Calculated properties

HSE06 gives monoclinic HfZrMo$_4$O$_{16}$ (C2/m, No. 12) (uniaxial strain ε = +2% along [100]) a computed band gap of 4.27 eV. r2SCAN predicts that cubic Pd$_2$CuAl (Fm$\bar{3}$m, No. 225) has a D(E) averaged from about 0.2 eV below to about 0.2 eV above E$_F$ of 0.401 states/eV per atom and a Fermi-surface average of v$_F$ of 7.674 10⁵ m/s. HISS gives trigonal Ni$_3$CuAl$_2$ (P3m1, No. 156) a D(E) averaged from about 0.2 eV below to about 0.2 eV above E$_F$ of 0.354 states/eV per atom. HSE06 gives CdZnGeSe4 (I-4) (-4.5% biaxial strain in the (001) plane) a strain component in the direction normal to (001) of 4.688 %.